Calculated properties

crystal	symmetry	case	method	calculated band gap [eV]	expt.
Nb₆AlGa	No. 200	-	LDA	0.00	-
KNO3	R3m	-	SCAN	3.55	-
Ga₅InN₆	No. 156	-	DSH+SOC	2.14	-
CdSO4	Cmcm	-	DSH	7.18	-
zircon-type hafnium silicate	-	-	r²SCAN	6.02	HfSiO4 (amorphous): band gap 6.0 eV
YAlCl₆	No. 5	-	HSE06+D3	5.99	-
Ba₆S₅Te	No. 12	under +6.75% shear between [001] and [010]	HSE06	2.72	-
Hf₄N₃	No. 139	cell parameters taken from Nb₄N₃	HSE06	0.00	-
Mg₅ZnO₆	No. 187	P = 8 GPa	GGA-PBEsol	2.78	-
OsSb₄	No. 20	-	HISS+SOC	1.01	-
Zr₂N₂Se	No. 12	-	evGW0@PBEsol	1.02	-
Ag (silver)	No. 225	+1.6% strain along [111], no Poisson relaxation	AM05	0.00	unstrained Ag (Fm-3m): band gap 0 eV (a metal, no gap)